Computed values

Within r2SCAN, Y₆Ag₅In [#65] is found to have a ρλ along the worst axis of 22.9 ×10⁻¹⁶ Ω m².